cubic LaNi7O12 (Im-3), pressurized to 6 GPa | GGA-PBEsol | net magnetic moment μ 0.19 Bohr magnetons per atom
BaSrScFeO6 (F-43m), on the lattice of BaSrScTiO6 | HSE | net magnetic moment μ 0.30 Bohr magnetons per atom